Calculations on the (10-1) face of Sr2YRhO6 (strontium yttrium rhodium oxide) (P21/c) (O-terminated, with O and O beneath) with r²SCAN yield a surface energy of 1.27 J/m2.
Calculations on the (010) surface of Y4TiO4Se4 (C2/m) (ending in Se (out of Y4TiO4Se4) over Y4TiO4Se3 (out of Y4TiO4Se4) and Y4TiO4Se4) with r²SCAN yield a surface energy of 0.95 J/m2.
Calculations on the (010) face of vivianite (Fe3(PO4)2·8H2O) (terminated by 2 H, with 2 O and 2 H beneath) with r2SCAN+U+rVV10 yield a surface energy of 0.33 J/m2.
With r²SCAN, we obtain for the (110) surface of CaIr2O6 (Pnma) (ending in O over O, O and O) a surface energy of 1.39 J/m2.
With r²SCAN, we obtain for the (10-11) surface of Hf2GaC (P63/mmc) (ending in half a plane of C over Ga) a surface energy of 2.14 J/m2.
With r²SCAN, we obtain for the (010) face of Pd5Ge (palladium germanide) (C2/m) (Pd5Ge-terminated, with Pd5Ge beneath) a surface energy of 1.38 J/m2.
With r²SCAN, we obtain for the (10-10) Ti4SiN3 surface (P63/mmc) (terminated by Si (out of Ti2SiN2), with 2 Ti (out of Ti4N2), 2 N (out of Ti2SiN2), Ti2Si (out of Ti2SiN2), Ti2N2 (out of Ti4N2), Ti2N2 (out of Ti2SiN2) and Ti2SiN2 beneath) a surface energy of 1.65 J/m2.
With r2SCAN+rVV10, we obtain for the (10-10) surface of KZnSb (P63/mmc) (ending in Zn (out of ZnSb) over Sb (out of ZnSb) and 2 K) a surface energy of 0.67 J/m2.
With r²SCAN, we obtain for the (001) face of Al2Ti7O15 (aluminum titanium oxide) (C2/m) (terminated by a half-occupied layer of O, with 2 O beneath) a surface energy of 1.02 J/m2.
Calculations on the (001) BaSn(AsO4)2 surface (C2/m) (terminated by a half-occupied layer of Ba, with O beneath) with r²SCAN yield a surface energy of 0.74 J/m2.
Calculations on the (010) surface of BaAg2SiS4 (I222) (ending in 2 S over BaAg2Si) with r²SCAN yield a surface energy of 0.35 J/m2.
Calculations on the (110) intermetallic VAu5 surface (Cmmm) (terminated by a half-occupied layer of Au, with Au and Au beneath) with r²SCAN yield a surface energy of 1.23 J/m2.
With r²SCAN, we obtain for the (001) Ti3P-type Ta3Si surface (Ta-terminated, with Ta and TaSi beneath) a surface energy of 2.97 J/m2.
Calculations on the (010) K3Ta2AsS11 surface (Cc) (S-terminated, with 2 K beneath) with r²SCAN yield a surface energy of 0.14 J/m2.
With r²SCAN, we obtain for the (101) B19 MgCd surface (Mg-terminated, with Cd beneath) a surface energy of 0.78 J/m2.
With r²SCAN, we obtain for the (041) face of BaVN2 (barium vanadium nitride) (Cmce) (Ba-terminated, with a half-occupied layer of N and 2 N beneath) a surface energy of 0.86 J/m2.
Calculations on the (110) intermetallic Ba5Sr4In4 surface (I4/m) (Ba-terminated, with In beneath) with r²SCAN yield a surface energy of 0.56 J/m2.
Calculations on the (010) face of TiFeSi (titanium iron silicide) (Amm2) (Ti-terminated, with Si beneath) with r²SCAN yield a surface energy of 2.74 J/m2.
Calculations on the (0001) face of Sc2ZrO (scandium zirconium oxide) (P63/mmc) (terminated by a half-occupied layer of O, with Sc beneath) with r²SCAN yield a surface energy of 1.47 J/m2.
With r²SCAN, we obtain for the (101) face of HfTi2Ni4Sb4 (hafnium titanium nickel antimonide) (I-42m) (terminated by a half-occupied layer of Sb, with Ni beneath) a surface energy of 1.62 J/m2.
With r²SCAN, we obtain for the (01-11) surface of CaZn2N2 (P-3m1) (ending in N over CaZn2) a surface energy of 1.18 J/m2.
With r²SCAN, we obtain for the (100) intermetallic Y12Ni6Pb surface (Im-3) (terminated by 4 Y, with Ni beneath) a surface energy of 1.21 J/m2.
With r²SCAN, we obtain for the (01-15) surface of SmCuO2 (R-3m) (ending in half a plane of Cu over SmO2) a surface energy of 1.08 J/m2.
Calculations on the (100) face of Y3CoO6 (yttrium cobalt oxide) (Cmc21) (terminated by a half-occupied layer of O, with Y, a half-occupied layer of O and YCoO2 beneath) with r2SCAN+U yield a surface energy of 1.48 J/m2.